First-principles data

| formula | symmetry | system | method | remark | result |
|---|---|---|---|---|---|
| Ni(CH₂CHCH₂)₂ on Ni-terminated δ-Ni₂Si(100) (b < a < c setting) with 8.6 SiCl nm⁻² preadsorbed | - | 1.05 nm² cell | rev-vdW-DF2 | this method missed its lab check on clean surfaces; the layer has a lower arrangement that the search missed | surface binding energy of the adsorbate, Eb (negative if bound) -0.48 eV |
| O vacancy with added 2 H near the interface of SiO2 on the polar faces of 4H-SiC | - | 2.6 Å into the amorphous SiO2 from interface 1, the Si face, (0001), of 4H-SiC against SiO2 | HISS | one site in one model; not checked against measurements | passivation reaction energy referenced to H₂ molecules, with the Fermi level at midgap of 4H-SiC (negative = exothermic) -0.57 eV |
| α-Al₂O₃(0001) (hydroxylated, bridging OH: 15.3 nm⁻²) | - | band of the bend of OH bonded to two Al (mixed with the symmetric N-C stretch of CH3 bonded to N; rock of CH3 bonded to N; the higher in wavenumber of 2 such; one mode per cell) at the reacting site before the step O-H* + O-SiMe2(NMe2)* → (O)2SiMe2* + HNMe2 (earlier: SiMe2(NMe2)2 binds at O-H and loses NMe2 as HNMe2), 1.4 nm² cell | r2SCAN+rVV10 | not checked against measurements | surface-normal component of the infrared intensity per cell 5.8 km/mol |
| amorphous In-Zn oxide (In:Zn = 5:1) | - | metal atom (of those within 4 Å) whose 1s level changes most at an O vacancy (charge +2) | r2SCAN ΔSCF | not checked against measurements; a learned potential made the glass; some sites aren't minima in HSE06; some sites include a lasting rearrangement of the glass | In 3d binding energy shift scatter (1σ, 28 sites where the selected atom is In) 0.27 eV |
| amorphous InGaZnO_x (In/Ga/Zn molar ratio 3/2/1) | - | nearest metal to an H on metal at an O vacancy holding one H (charge -1; with two electrons trapped on metals) | HSE06 on r2SCAN geometries | such values missed their lab check, which had only other elements; a learned potential made the glass; most sites may ionize in a larger cell; some sites include a lasting rearrangement of the glass; most sites are probably less stable than at charge +1 | mean absolute ¹¹⁵In NQCC (C_Q) for 12 sites occupied by In 281 MHz; smallest absolute ¹¹⁵In quadrupole coupling constant C_Q among 12 sites where the atom is In 62 MHz; upper end of the range of ¹¹⁵In C_Q magnitudes at 12 indium sites 544 MHz; 1σ dispersion in the magnitude of C_Q (e²qQ/h) for ¹¹⁵In over 12 indium sites 159 MHz; mean magnitude of the nuclear quadrupole coupling constant C_Q of ¹¹⁵In over the 9 sites bonded to 4 O and 1 H 321 MHz; mean magnitude of the nuclear quadrupole coupling constant C_Q of ¹¹⁵In over the 3 sites bonded to 5 O and 1 H 160 MHz |
| diamond-cubic germanium | Fd-3m, No. 227 | Cu_{Ge} defect, at the measured lattice, charge 0, spin 1/2, about Cs symmetry, nucleus: Ge with 4 Ge at 2.45 to 2.48 Å, 3.95 Å from the atom with the most spin, mean of 2 alike | hybrid DFT (HSE06) | probably depends on the cell's size; sensitive to the k-mesh; the isotropic part lacks core polarization | ⁷³Ge principal hyperfine coupling constant of smallest magnitude -1.82 MHz; ⁷³Ge A-tensor principal component (second largest in magnitude) -2.03 MHz; principal ⁷³Ge HFCC of greatest magnitude -5.28 MHz |
| the aqueous cleavage of the Si-O bond of SiF3-OSiH3 (a cluster model of SiO2) by water (helped by acetic acid) | - | 3 further explicit waters, etchant at 1 mol/L, an alternative to the lowest path found, associative path | ωB97M-V/C-PCM//B3LYP-D4 | this method missed its lab check; rough, as a constrained structure stands in for a saddle | ΔG‡ at 25 °C (maximum rise in G from the reactants or any prior minimum) 37.9 kJ mol⁻¹ |
| amorphous ternary oxide containing indium and zinc in a mole ratio of 1 to 1 | - | In atom (bonded to 5 O at 2.10 to 2.30 Å), defect-free, quenched sample 7 | HSE06 on r2SCAN geometries | such values missed their lab check, which had only other elements; a learned potential made the glass; the sign means little, as η is near 1 | ¹¹⁵In C_Q 188 MHz |
| polar orthorhombic (Pca21) Hf0.75Zr0.25O2 with Ca on 3.12% of the cation sites and compensating vacancies on 1.56% of the O sites | - | stress-free, one quasi-random Hf23Zr8CaO63 cell, uniform polarization reversal with the polar and spacer layers swapping roles | DFT (r2SCAN) | not checked against measurements; another path to the same state is lower | polarization switching barrier 74.3 meV per formula unit |
| zinc blende gallium monoarsenide | - | V_{As}-B_{Ga} complex, charge 0, spin 1/2, about Cs symmetry, nucleus: As with 4 Ga at 2.45 to 2.46 Å, 5.87 Å from the atom with the most spin, mean of 2 alike | DD-PBE0 on HSE06 geometries | this charge is never the stable one; the isotropic part lacks core polarization | ⁷⁵As isotropic hfcc 88.3 MHz; b(⁷⁵As) (anisotropic hf term, A∥ = a + 2b) 5.96 MHz |
| HfSiO4 | I41/amd | B on Si's site next to F on O's site, charge -1, spin 1/2, about Cs symmetry, nucleus: Hf with 7 O at 2.09 to 2.32 Å and 1 F at 2.18 Å, 3.39 Å from the atom with the most spin | r2SCAN on HSE06 geometries | this charge is never the stable one | net spin within the atom's Voronoi cell 0.024 electrons |
| cubic diamond (carbon) | - | Zr_{C} defect, in its lowest form at each charge | DD-r2SCAN | - | Ω_rel at q = 0 16.0 Å³; rate of change of formation energy with (001) in-plane biaxial tensile strain at charge 0 -837 meV/%; lowest slope of formation energy vs. tensile strain among defect orientations, uniaxial stress along [110], charge 0 -535 meV/%; maximum ∂E_form/∂ε over orientations, uniaxial tension along [110] with lateral relaxation, charge state 0 -294 meV/% |